{"compound": "short-circuited Ag(001)/PbZr₀.₅Ti₀.₅O₃(001)/Ag(001) capacitor with a tetragonal P4mm film", "system": "16 cation planes thick, ending in (Zr,Ti)O2 below and PbO above, ordered alloy, fcc Ag strained to fit the film, single domain", "method": "r²SCAN+rVV10", "remark": "not checked against measurements; sensitive to the k-mesh; an interface reacted; such voltages were far off in lab checks, mostly with the wrong sign", "built-in voltage Vbi (top minus bottom electron barrier, D = 0) [V]": 0.26}
{"compound": "orthorhombic (Pca2_1) ZrO₂(001) ferroelectric capacitor with Mo(110) electrodes at zero bias", "system": "8 cation planes thick, bcc Mo strained to fit the film, abrupt single-domain model, polarization counted from cubic fluorite, with 1/2 O added for each outermost cation at its top interface", "method": "r²SCAN+rVV10", "remark": "not checked against measurements; such voltages were far off in lab checks, mostly with the wrong sign", "built-in voltage Vbi (top minus bottom electron barrier, D = 0) [V]": -0.11}
{"compound": "shorted FeCAP made of (001)-oriented Pca21 Hf₀.₅Zr₀.₅O₂ and (111)-oriented, titanium-terminated TiN electrodes", "system": "8 cation planes thick, ordered alloy, rock-salt TiN strained to fit the film, abrupt single-domain model, polarization counted from cubic fluorite, with Pt in place of the metal of the electrode's first plane at its top interface", "method": "PBEsol on r²SCAN+rVV10 geometries", "remark": "not checked against measurements; an electrode reconstructed; such voltages were far off in lab checks, mostly with the wrong sign", "built-in voltage Vbi (top minus bottom electron barrier, D = 0) [V]": 1.79}
{"compound": "shorted capacitor of wurtzite Al0.67Sc0.33N (0001) on Pt(111) and under Zr-ended ZrN(111)", "system": "8 cation planes thick, ordered alloy with zigzag chains of the rarer cation, fcc Pt and rock-salt ZrN strained to fit the film, abrupt single-domain model", "method": "PBEsol on r²SCAN+rVV10 geometries", "remark": "not checked against measurements; a band edge may be pinned at the Fermi level; such voltages were far off in lab checks, mostly with the wrong sign", "built-in voltage Vbi (top minus bottom electron barrier, D = 0) [V]": -1.14}
{"compound": "shorted capacitor of polar (Pca21) Hf0.5Zr0.5O2 (001) on Ti-ended TiN(111) and under Pd(111)", "system": "8 cation planes thick, ordered alloy, rock-salt TiN and fcc Pd strained to fit the film, abrupt single-domain model, polarization counted from cubic fluorite", "method": "TASK on r²SCAN+rVV10 geometries", "remark": "not checked against measurements; the top electrode is strained by up to 5.4%; such voltages were far off in lab checks, mostly with the wrong sign", "built-in voltage Vbi (top minus bottom electron barrier, D = 0) [V]": 2.04}
{"compound": "a shorted capacitor of polar (Pca21) Hf0.5Zr0.5O2 (001) between Mo(110) electrodes", "system": "8 cation planes thick, ordered alloy, bcc Mo strained to fit the film, abrupt single-domain model, polarization counted from cubic fluorite, with V in place of all the outermost cations and 1/2 O added for each outermost cation at its top interface", "method": "RPBE on r²SCAN+rVV10 geometries", "remark": "not checked against measurements; sensitive to spin; such voltages were far off in lab checks, mostly with the wrong sign", "built-in voltage Vbi (top minus bottom electron barrier, D = 0) [V]": 0.64}